Formula & Symmetry & Case & Functional & Remark & Result \\
\hline
fluorinated monoclinic HfO2(001), with 7.6 bridging F per nm² & - & surface Hf atom (bonded to 4 O, 2 F and H; 1.1 Å below the adsorbate-free surface's top heavy atom) beside intact adsorbed Si2H6, coverage 0.95 per nm² & r2SCAN on r2SCAN+rVV10 geometries & one of several forms of this termination; the surface is metastable, as it has a lower form & initial-state Bader charge of Hf (no core hole) 2.63 e; Bader charge of Hf with the core hole (hole charge included) 2.79 e \\
TiSi & Pnma, #62 & vacancy-mediated migration of Hf, on the Ti site, paired with a V_Ti, axes b < c < a & r²SCAN & - & Bader charge of Hf in the lowest-energy configuration 1.35 e; μ(Hf) in the lowest-energy state 0 Bohr magnetons; ground-state relaxation volume 2.6 Å3; closest Hf-Si contact in the lowest-energy structure 2.61 Å; closest Hf-Ti contact in the lowest-energy structure 3.18 Å \\
ordered Hf0.5Zr0.5O2 & Pc, #7 & C-for-O substitution paired with a Sc-for-Hf substitution, polar orthorhombic, layer-by-layer Hf/Zr ordering on (001), defect charge -1, O site (nearest neighbors: 2 Hf at 2.04–2.13 Å, 1 Zr at 2.17 Å) & r²SCAN & - & Q_Hf (Bader, single atom at r = 3.0 Å from the defect centre) 2.53 e; mean Bader charge per atom for 2 O atoms lying 3.1 Å from the defect center -1.31 e; Q_Zr (Bader, single atom at r = 3.1 Å from the defect centre) 2.62 e; Q_O (Bader, single atom at r = 3.5 Å from the defect centre) -1.32 e; Q_O (Bader, single atom at r = 3.6 Å from the defect centre) -1.34 e; Q_O (Bader, single atom at r = 3.8 Å from the defect centre) -1.34 e \\
sphalerite-type ZnS(110) with one H2S for each top-layer Zn, one third of them dissociated into SH and H & - & Hf atom (in Cl4Hf; bonded to 4 Cl, and to 2 S of the surface) of reacted HfCl4 (turned into Cl4H2HfS (with H2S from the slab, on S and Zn)), coverage 0.82 × 10¹⁴ cm⁻² & r2SCAN on r2SCAN+rVV10 geometries & the surface is metastable, as it has a lower form; other products may be lower; less sure, as electrons probably drifted into a level that the hole pulls down & Bader charge of Hf with the core hole (hole charge included) 2.30 e; ΔN_Bader of the adsorbate (core-hole state minus ground state, overestimates charge transfer) 0.38 \\